With DFT-r2SCAN, we obtain for Fr6S2IBr (P-6m2, #187) (remark: doubtful) a hole effective mass (harmonic mean over directions) of 4.913 mₑ.
Calculations on LiTl4Br3I2 (C2/m) with DFT-PBEsol yield a hole effective mass (harmonic mean over directions) of 0.538 mₑ, a VRH shear modulus G of 6.72 GPa, a Young's modulus E in the Hill approximation of 17.42 GPa, a polycrystalline Poisson's ratio ν (Hill average) of 0.297 and a speed of sound (longitudinal, polycrystalline) of 1.920 km/s.
Calculations on In4BAs3Sb2 (Cm, #8) with DFT-HSE06 (remark: doubtful: the gap is so narrow that the bands may be inverted) yield a hole effective mass (harmonic mean over directions) of 0.055 mₑ.
With DFT-r2SCAN, we obtain for CaCdO2 (Pnma, #62) (remark: doubtful) a hole effective mass (harmonic mean over directions) of 1.460 mₑ.
With DFT-r2SCAN, we obtain for RbCs2NbO4 (I-42m, #121) a hole effective mass (harmonic mean over directions) of 2.240 mₑ, a VRH shear modulus G of 5.21 GPa, a Young's modulus E in the Hill approximation of 14.74 GPa, a C11 of 35.09 GPa and a C12 of 23.26 GPa.
Calculations on XeBr2 (I4/mmm) with r2SCAN+D3(BJ) (remark: doubtful) yield a hole effective mass (harmonic mean over directions) of 3.462 mₑ.
Calculations on ZnAl2Se3S (Cm, #8) with r2SCAN+D3(BJ) (remark: doubtful) yield a hole effective mass (harmonic mean over directions) of 0.703 mₑ.
With DFT-PBEsol, we obtain for Rb2NaNbSe4 (I-42m) a hole effective mass (harmonic mean over directions) of 0.919 mₑ, a VRH shear modulus G of 4.55 GPa, a Young's modulus E in the Hill approximation of 12.54 GPa, a C11 of 38.83 GPa and a C12 of 6.65 GPa.